DFT results

When N on O's site in amorphous InGaZnO4 of low density (4.75 g/cm³) (at an O site originally bonded to Ga at 1.83 Å, Zn at 2.00 Å, In at 2.06 Å) is calculated with HISS (remark: a learned potential made the glass; not checked against measurements, and a related check on crystals missed; one site in one model), the reaction energy of filling the O vacancy (negative if favourable) (from ½N2, charge 0 when empty and -1 when filled, Fermi level at the conduction band minimum) is -0.37 eV and the reaction energy of filling the O vacancy (negative if favourable) (from ½N2, charge +2 when empty and -1 when filled, Fermi level at the conduction band minimum) is -1.63 eV.